DFT results

Compound & Symmetry & Case & Method & Volume [Å³ per atom] \\
\hline
Li2TiO3 & C2/c & -0.8% biaxial strain in the (001) plane & rigid-ion Morse (force field) & 8.8 \\
AgCuCl$_{2}$ & #160 & 3 GPa & DFT-PBEsol & 20.1 \\
TiW2 & Fmmm & - & EAM (force field) & 16.4 \\
TaNb$_{2}$WC$_{2}$ & #156 & P3m1-type order, 40% pairs of dissimilar atoms & PET-OMAD-S (machine-learned potential) & 13.3 \\